{"formula": "ZnZrNb₂O₈", "sg": "P2, monoclinic", "case": "Al-for-Zn substitution, at the chemical potential limit most favorable to the defect", "xc": "r²SCAN with HSE06 band edges", "remark": "further charges may be stable", "formation energy with Fermi level at valence band top (charge 0) [eV]": 0.93}